compound	symmetry	case	functional	remark	result
o-HfO₂	Pca2₁	Ti substitutional on Hf (Ti_Hf), net spin 0 μB at charge 0 and 1 μB at charge -1	r²SCAN	such values missed their lab check	relaxation energy (charge 0, from the geometry of charge -1) 0.94 eV; Huang Rhys factor (charge 0, from the geometry of charge -1) 18; effective phonon energy (charge 0, along the 0/-1 configuration coordinate) 45 meV; relaxation energy (charge -1, from the geometry of charge 0) 0.95 eV; Huang Rhys factor (charge -1, from the geometry of charge 0) 19; effective phonon energy (charge -1, along the 0/-1 configuration coordinate) 43 meV
α-quartz SiO₂	-	interstitial Ag (Agᵢ), net spin 1 μB at charge 0 and 0 μB at charge -1, in a metastable form at charge 0	HISS	one charge is never the lowest (negative U); such values missed their lab check	relaxation energy (charge 0, from the geometry of charge -1) 1.17 eV; Huang Rhys factor (charge 0, from the geometry of charge -1) 29; effective phonon energy (charge 0, along the 0/-1 configuration coordinate) 32 meV; relaxation energy (charge -1, from the geometry of charge 0) 1.29 eV; Huang Rhys factor (charge -1, from the geometry of charge 0) 29; effective phonon energy (charge -1, along the 0/-1 configuration coordinate) 36 meV
hexagonal La₂O₃	-	Zn substitutional on La (Zn_La), net spin 1 μB at charge -2 and 0 μB at charge -3	HSE	one charge is never the lowest (negative U); such values missed their lab check	relaxation energy (charge -2, from the geometry of charge -3) 1.57 eV; Huang Rhys factor (charge -2, from the geometry of charge -3) 56; effective phonon energy (charge -2, along the -2/-3 configuration coordinate) 25 meV; relaxation energy (charge -3, from the geometry of charge -2) 1.33 eV; Huang Rhys factor (charge -3, from the geometry of charge -2) 61; effective phonon energy (charge -3, along the -2/-3 configuration coordinate) 18 meV
beta-Si3N4	P63/m	Hf on Si's site, net spin 1 μB at charge -1 and 0 μB at charge -2	DD-r2SCAN	such values missed their lab check	relaxation energy (charge -1, from the geometry of charge -2) 1.67 eV; Huang Rhys factor (charge -1, from the geometry of charge -2) 32; effective phonon energy (charge -1, along the -1/-2 configuration coordinate) 48 meV; relaxation energy (charge -2, from the geometry of charge -1) 1.28 eV; Huang Rhys factor (charge -2, from the geometry of charge -1) 22; effective phonon energy (charge -2, along the -1/-2 configuration coordinate) 52 meV